When Ba2TaGeO6 (P4/mmm) (fixed Ba2TaSnO6 cell) is calculated with HSE06, the c33 is 95.85 GPa, the c44 is 79.81 GPa, the Poisson's ratio (Voigt–Reuss–Hill average) is 0.162, the polycrystalline longitudinal sound velocity is 5.029 km s⁻¹, the speed of sound (shear waves, polycrystal) is 3.193 km s⁻¹ and the elastic-constant Debye temperature TD is 428.8 K.
When the beryllium zinc telluride BeZn6Te7 (R3) is calculated with PET-OMAD-S (machine-learned potential), the c44 is 22.08 GPa, the Poisson's ratio (Voigt–Reuss–Hill average) is 0.284, the polycrystalline longitudinal sound velocity is 3.840 km s⁻¹, the speed of sound (shear waves, polycrystal) is 2.111 km s⁻¹ and the elastic-constant Debye temperature TD is 233.3 K.
We ran optB88-vdW on the Mn-Fe-Pt-Pd compound MnFe4Pt3Pd4 (Pmmm) (remark: not the ground state) and found that its mean density of states in a window of roughly ±0.4 eV centred on EF is 0.910 states/eV per atom, its spin polarization P close to the Fermi level is -54.63 % and its highest spin moment of any atom is 3.687 μ_B.
When Hf3V2O10 (R-3m) is calculated with PBEsol, the net spin moment is 0.13 μ_B/atom.